According to DFT-PBEsol, a stepped V(110) surface with a single Ag adatom at a close-packed step has a first-neighbor distance to V at the foot of the step of 2.63 Å, a Bader charge at the step's foot of -0.57 e and a magnitude of the Hirshfeld spin moment at the step's foot of 0.01 μ_B.